Calculated properties

Task: estimate the HSE result for Zn2AgInTe4 (space group I-42m).
Answer: ΔH<sub>f</sub> -0.51 eV/atom

Task: estimate the r²SCAN result for Co<sub>6</sub>In<sub>2</sub>CN (space group #225).
Answer: ΔH<sub>f</sub> 0.01 eV/atom

Q: What does MACE-MPA-0 (machine-learned potential) give for SrPbHf<sub>2</sub>S<sub>4</sub>O<sub>2</sub> (space group #44)?
A: The ΔH<sub>f</sub> is -1.98 eV/atom.

Q: What does PET-MAD-S 1.6 (machine-learned potential) give for Pb3Si4Ge7 (space group R3m)?
A: The ΔH<sub>f</sub> is 0.20 eV/atom.

Task: estimate the HSE06+D3(BJ) result for In<sub>2</sub>Sb<sub>2</sub>S<sub>3</sub>Te<sub>3</sub> (space group #166).
Answer: ΔH<sub>f</sub> -0.41 eV/atom

Q: What does r²SCAN give for Pb<sub>2</sub>Cd<sub>2</sub>S<sub>3</sub>Te (space group #6)?
A: The ΔH<sub>f</sub> is -0.60 eV/atom.

Task: estimate the BLYP result for PbMg3Se2Te2 (space group Amm2) (remark: doubtful: it includes the strain energy of another functional's geometry).
Answer: ΔH<sub>f</sub> -1.00 eV/atom

Q: What does HSE give for AgCuZnSiSe<sub>4</sub> (space group #82)?
A: The ΔH<sub>f</sub> is -0.50 eV/atom.

Q: What does WC give for LiBaAs (space group P-6m2)?
A: The ΔH<sub>f</sub> is -0.96 eV/atom.

Task: estimate the MACE-MPA-0 (machine-learned potential) result for Sc<sub>2</sub>AsPO<sub>6</sub> (space group #160).
Answer: ΔH<sub>f</sub> -2.61 eV/atom

Task: estimate the PET-OMat-S (machine-learned potential) result for ScPd<sub>2</sub>Zn (space group #123).
Answer: ΔH<sub>f</sub> -0.72 eV/atom

Q: What does GGA-PBEsol give for Sc<sub>3</sub>GaN (space group #221)?
A: The ΔH<sub>f</sub> is -1.26 eV/atom.